Calculated properties

[HSE06-D3//r²SCAN+rVV10] SiH3(NMe2) adsorbed on 4H-SiC(000-1), with one H on each top C atom, undissociated, 1.02 molecules/nm² (remark: not checked against measurements): ΔE_ads (negative means binding) = -0.52 eV
[ωB97M-V/SMD//B3LYP-D4] H3PO4-mediated Cd–S bond scission in the CdS model cluster Cd(OH)(H2O)2-SH in water, reactants plus 3 explicit H2O, etchant conc. 1 M, direct non-adduct route (remark: this method missed its lab check; the metal has fewer neighbors than in many solids, so may react far more easily than its film; the metal may hold too few waters; ωB97M-V's barriers on metals are below measured ones): Gibbs free energy barrier at 25 °C (largest rise from the reactants or any preceding minimum, including off-path minima) = 48.4 kJ mol⁻¹, decadic logarithm of the Eyring–Polanyi rate per bond in s⁻¹ at 25 °C with etchant at 1 mol dm⁻³ = 4.3
[r²SCAN+rVV10//rev-vdW-DF2] N2 adsorbed on the Ir (100) facet (remark: the same calculation in rev-vdW-DF2 missed its lab check on binding energies): Gibbs free energy change on adsorption (harmonic) at 200 °C and 10 Pa = 0.28 eV, Gibbs free energy change on adsorption (harmonic) at 300 °C and 10 Pa = 0.50 eV, Gibbs free energy change on adsorption (harmonic) at 400 °C and 10 Pa = 0.71 eV
[rev-vdW-DF2] Al(N(CH3)2)2(acac) adsorbed on Al/Cu-terminated θ-CuAl2(101), acac: acetylacetonate (remark: this method missed its lab check on binding energies): Gibbs free energy change on adsorption (harmonic) at 200 °C and 10 Pa = -0.51 eV, Gibbs free energy change on adsorption (harmonic) at 300 °C and 10 Pa = -0.18 eV, Gibbs free energy change on adsorption (harmonic) at 400 °C and 10 Pa = 0.14 eV
[GGA-PBEsol] polar orthorhombic (Pca21) Hf0.5Zr0.5O2 with Sr on 3.12% of the cation sites and compensating vacancies on 1.56% of the O sites, (001) film at -2% biaxial strain, one quasi-random Zr16Hf15SrO63 cell, uniform polarization reversal with the polar and spacer layers swapping roles (remark: the same calculation in r2SCAN+rVV10 missed its lab check; real films switch at far lower fields): intrinsic Ec from the steepest slope of the path (forward) = 11.1 MV/cm, homogeneous-switching coercive field from the path's steepest slope, backward = 9.9 MV/cm
[r²SCAN molecular dynamics] Si0.5Ge0.5(100) with Si–OH and Ge–H on each dimer, the two orientations alternating along the row, recoil ejection of Si(OH) from the surface, 8.413 eV outward normal kick, whole Si(OH) moiety, anchored by 2 Si-Si and 1 Si-Ge back-bonds, Si 2.18 Å below the highest atom, 1.22 nm² cell, 0 K, 1 trajectory: maximum displacement magnitude among slab atoms when the Si(OH) has just cleared the surface = 1.56 Å
[HSE06-D3(BJ)//r²SCAN+rVV10] β-ZrF4(100) plus one ZrF4 formula unit, reaction Zr* + 4 F* + 2 iPrOH(g) → ZrF2(OiPr)2(g) + 2 HF(g) at the added Zr atom (originally bonded to 6 F), 1.54 nm² surface cell (remark: r2SCAN+rVV10 missed its lab check on which materials etch): overall reaction energy per atom removed = 2.28 eV
[a mean-field microkinetic model on rev-vdW-DF2 (worse than guessing on published processes)] thermal (non-plasma) ALD of Cu on Cu(111): CpCu(P(CH3)3) followed by N2O, doses: 10 Pa for 2 s then 100 Pa for 10 s, with 5 s purges (remark: this model missed its lab check; the precursor already loosens a ligand as it lands; the model has no sink for the precursor's carbon, so any that stays limits growth; saturation is unsure, as dense layers rebuild the surface; no growth of Cu, with solid C favoured; that may be false, as this functional puts deposition too far uphill): net areal density of Cu atoms added per cycle at 100 °C = 0.00 atoms/nm²